DFT results

crystal  space group  system  method  average volume per atom [A^3/atom]
Ru11Mo  Pmm2  -  SevenNet-0 (machine-learned potential)  14
Ce$_2$BeAs$_2$Te  #187  under an applied pressure of 4.5 GPa  GGA-PBEsol  28